When a Ga atom (bonded to 4 O at 1.80 to 1.87 Å) in amorphous InGaZnO4 quenched at 3 K/ps (melt-quench model no. 5, without defects) is calculated with HSE06 on r2SCAN geometries (remark: such values missed their lab check; a learned potential made the glass), the quadrupole coupling C_Q of ⁷¹Ga is 18.1 MHz.